Within GGA-PBEsol, Hf substituting for Y (site 2 of 2) in YInO3 (P63cm) (1 in 6) is found to have a substitution energy of 0.78 eV.

Within PBEsol+U, LaCrS3 (Pnma) is found to have a largest spin moment on one atom of 3.251 μB.

Within r2SCAN meta-GGA, a sheet of Pb2CdO2I2 (C2/m) (2 layers) is found to have a calculated smallest direct gap of 2.714 eV.

A (110) film of MgC2 (about 14 Å thick) was studied in DFT-LDA, where its ionization potential equals 6.57 eV.

Within DFT-LDA, the (100) surface of HfGaAl (P4/nmm) (5.8 Å film) (remark: doubtful) is found to have a density of states within about 0.2 eV of the Fermi level of 0.796 states/eV per atom.

Within HISS, the (100) surface of Ni4Cu3Zn (I4/mmm) (4.0 Å film) (remark: doubtful: the cells may be in different spin or electronic states, so their differences needn't come from the stated change) is found to have a work function of 4.04 eV.

A (001) slab of TiZnBi (I4/mmm) (13.7 Å thick) was studied in HSE06 hybrid DFT (remark: doubtful: it includes the strain energy of another functional's geometry), where its surface energy equals 0.29 J/m².

Within HISS+SOC, CaMgLaAg (P4mm) is found to have a density of states within about 0.2 eV of the Fermi level of 0.640 states/eV per atom and a mean Fermi velocity of 4.223 10⁵ m/s.

A (110) slab of Ag9Cu (P4/mmm) (6.1 Å thick) was studied in GGA-PBEsol, where its density of states within about 0.2 eV of the Fermi level equals 0.279 states/eV per atom.

SrMg4Ge3 (P4/mmm) was studied in rVV10, where its density of states within about 0.4 eV of the Fermi level equals 0.197 states/eV per atom.

Ga substituting for Si in RuNi3Si8 (Fmmm) (1 in 16) was studied in HSE06 hybrid DFT (remark: doubtful: it includes the strain energy of another functional's geometry), where its substitution energy equals 0.19 eV.

The (11-20) surface of CdZn3S4 (R3m) (9.6 Å film) was studied in HISS (remark: doubtful: it includes the strain energy of another functional's geometry), where its surface energy equals 0.43 J/m².